1. tetragonal Ag₅PO₄ in I4̄2m: r²SCAN+rVV10 magnetic moment per atom 0.00 μB/atom
2. triclinic NbAsS₅ in P1̄: r²SCAN+rVV10 formation enthalpy -0.59 eV atom⁻¹
3. CaPtGa2O5 in P2/m: r2SCAN formation enthalpy -1.92 eV atom⁻¹
4. hexagonal ScB in P6̄m2: r2SCAN D_calc 3.40 g cm⁻³, formation energy ΔEcp relative to the most competing phases 11 meV/atom, cohesive energy 5.78 eV atom⁻¹, D(EF) 0.38 per eV per atom
5. rhombohedral MnGeO₃ in R3c: HSE06 calculated Eg 2.62 eV
6. orthorhombic CdTeO₂F₂ in Cmcm: HSE06 calculated Eg 4.97 eV
7. Ti2RhCu2Ge2Si2 in Cmce: r2SCAN calculated Eg 0.00 eV
8. SrTiSi4N7 in P63mc: r2SCAN D_calc 4.07 g cm⁻³, formation energy ΔEcp relative to the most competing phases 71 meV/atom, cohesive energy 5.89 eV atom⁻¹
9. monoclinic MgZrSnO₄ in Pc: r²SCAN+rVV10 magnetic moment per atom 0.00 μB/atom
10. orthorhombic Cd₂BeO₃ in Pca2₁: r2SCAN mean atomic volume 11.2 A^3/atom
11. rhombohedral CaPbTe₂ in R3̄m, ISPIN = 1: r²SCAN+rVV10 mean atomic volume 33.4 A^3/atom
12. cubic AuAl in P2₁3: r2SCAN formation enthalpy -0.31 eV atom⁻¹; vs experiment: AuAl (phase not stated): formation enthalpy -77.4 kJ/mol (assumed ordered)
13. orthorhombic Ca₃LaGaSb₄ in Cmc2₁: r2SCAN formation enthalpy -1.04 eV atom⁻¹
14. tetragonal CaMgBe₄P₄ in I4̄m2: HSE06 calculated Eg 1.59 eV
15. rhombohedral BaCd₂(AsO₄)₂ in R3̄: r2SCAN bulk modulus 62 GPa
16. MgBeW2N4 in R3m: r2SCAN D_calc 10.16 g cm⁻³, formation energy ΔEcp relative to the most competing phases 44 meV/atom, cohesive energy 6.03 eV atom⁻¹
17. cubic ScMgCrH₆ in F4̄3m, double counting: fixed, bands: r2scan, kelvin: 600: r²SCAN+DMFT at 600 K with a fixed double counting, paramagnetic energy gap from paramagnetic DMFT 0.0 eV, largest long-time local moment (z component, paramagnetic DMFT) 0.99 μ_B, maximum root-mean-square z component of the instantaneous local moment in DMFT 1.85 μ_B
18. cubic HfTe₂ in Fd3̄m: r²SCAN+rVV10 modulus of rigidity (G) 22 GPa, E-modulus 55 GPa
19. majindeite (Mg₂Mo₃O₈), compare: elements: LDA calculated Eg (LDA) 1.75 eV
20. tetragonal Zr₂IrSn in P4/mmm: r2SCAN formation enthalpy -0.53 eV atom⁻¹
21. monoclinic CoMnO₂(BO₃) in P2₁/c: r²SCAN+U largest local moment 2.51 μ_B, saturation magnetization 0.00 T, ferromagnetic stabilization energy relative to the lowest competing magnetic order -22 meV per magnetic atom
22. monoclinic Ti₂GeO₂ in C2/m: r2SCAN mean atomic volume 12.3 A^3/atom
23. monoclinic Rb₄LiInSn₃ in Cc: r2SCAN D_calc 3.73 g cm⁻³, formation energy ΔEcp relative to the most competing phases -15 meV/atom, cohesive energy 2.20 eV atom⁻¹
24. hexagonal Nb₂InSn in P6̄m2: r2SCAN D_calc 8.70 g cm⁻³, formation energy ΔEcp relative to the most competing phases 188 meV/atom, cohesive energy 4.62 eV atom⁻¹, D(EF) 0.53 per eV per atom